Computed values

a free-standing (010) film of 6 cation layers cut from polar orthorhombic (Pca21) HfO2, polar axis c, in-plane lattice relaxed, with areas as cut, bare by r2SCAN+rVV10 (remark: the same calculation in HSE06 missed its lab check; the k-mesh can miss a band edge) -> bulk-referenced ionization potential (average of the two surfaces) 7.94 eV
isolated slab with 8 metal-atom layers built from bulk ferroelectric Pca21 ZrO2 in the (101) orientation, bulk P along [001], NH-substituted surfaces (1 O replaced per 37 Å² on each) by r2SCAN+rVV10 (remark: the same calculation in HSE06 missed its lab check; it may have no barrier to the lower form; sensitive to the arrangement of H; only metastable; the k-mesh can miss a band edge) -> E_vac − E_VBM(bulk) at the positive polar surface 5.43 eV, bulk-referenced ionization potential of the negatively polarized surface 7.71 eV
isolated slab with 2 metal-atom layers built from bulk ferroelectric Pca21 Hf0.5Zr0.5O2 in the (111) orientation, polar axis along c, alternating Hf and Zr planes, 4 H2O adsorbed per 45 Å² surface cell on each side by one-shot HSE06 on r2SCAN+rVV10 orbitals and geometries (remark: this method missed its lab check; some molecules are loosely bound and turn easily; sensitive to the arrangement of H; the k-mesh can miss a band edge) -> E_vac − E_VBM(bulk) at the positive polar surface 6.47 eV, bulk-referenced ionization potential of the negatively polarized surface 6.78 eV